Computed values

L10 FeNi [P4/mmm]; r2SCAN meta-GGA; magnetization M: 1.76 μ_B/atom; vs experiment: Fe0.5Ni0.5 (alloy, Fm-3m): saturation moment per atom = 1.56 μB (single crystal, 300 K, disordered, volume magnetization)
Be4AlC2N [P-3m1]; r2SCAN meta-GGA; magnetization M: 0.00 μ_B/atom
orthorhombic Rb2Au3Hg [#51]; r2SCAN meta-GGA; magnetization M: 0.00 μ_B/atom
orthorhombic PbS [#63]; r2SCAN meta-GGA; magnetization M: 0.00 μ_B/atom